First-principles data

- Cd4ZnSe2Te3 (R3m), (11-20) surface, 8.8 Å film: HSE06 calculated VBM–CBM gap 2.22 eV
- ZrNb2CN2 (P-3m1), (10-10) surface, 8.2 Å film: HSE06 calculated VBM–CBM gap 0.00 eV
- SnSrF6 (P312, No. 149): HSE06 calculated VBM–CBM gap 7.98 eV
- AlBAs2 (R3m, No. 160): HSE06 calculated VBM–CBM gap 1.33 eV
- HfO2 (C2/m): HSE06 calculated VBM–CBM gap 6.25 eV [measured: HfO2 (phase not stated): band gap 5.65 eV (300 K)]
- Al3CuIr2Ru2 (R-3m, No. 166), (10-10) slab, film 6.1 angstroms in thickness: HSE06 calculated VBM–CBM gap 0.00 eV
- Mo2Sc2C3 (C2/m, No. 12), (001) slab, film 5.2 angstroms in thickness: PBEsol calculated VBM–CBM gap 0.00 eV
- Au2RbPSe4 (I222, No. 23), (010) slab, film 12.0 angstroms in thickness: HSE06 calculated VBM–CBM gap 2.65 eV
- RhPoAt (C2/m, No. 12), sheet, 1-layer-thick film: N12-SX calculated VBM–CBM gap 1.37 eV
- Sc2SiS (R-3m, No. 166): r²SCAN+rVV10 calculated VBM–CBM gap 0.00 eV
- LaBaNO (Pca21, No. 29), (100) slab, film 11.1 angstroms in thickness: HSE06 calculated VBM–CBM gap 1.36 eV
- Rb8K4AsP3 (Imm2): SG4 (remark: doubtful: the gap is so narrow that the bands may be crossed or inverted) calculated VBM–CBM gap 0.03 eV
- Mo3TaTi2, (110) film, thickness ≈ 9 Å, Nb substituted for the outermost Ti: HSE06 calculated VBM–CBM gap 0.00 eV
- ScZrN2 (R-3m), (11-20) surface, 8.0 Å film: HSE06 calculated VBM–CBM gap 0.00 eV
- Zn4HgS2Te3 (R3m, No. 160), (11-20) slab, film 8.3 angstroms in thickness: r²SCAN+rVV10 calculated VBM–CBM gap 1.77 eV
- Al4NiPtIr2 (P4mm, No. 99), (110) slab, film 8.3 angstroms in thickness: HSE06 calculated VBM–CBM gap 0.00 eV